DFT results

GGA-PBEsol gives a single Ru adatom on Ru(0001) with 25% of the surface-layer atoms replaced by Bi (remark: the clean slab's structure differs between functionals; the added element's arrangement is assumed) a nearest Ru neighbor distance in the transition-state geometry of the most favorable hop of 2.21 Å, a saddle-point height over the outermost atom of the clean surface, lowest-energy hopping path of 1.00 Å, a QTAIM (Bader) charge at the saddle point of the lowest-barrier hop of -0.14 e and an abs(m$_s$) of the adatom from Hirshfeld partitioning, saddle point of the lowest-barrier hop of 0.00 μB.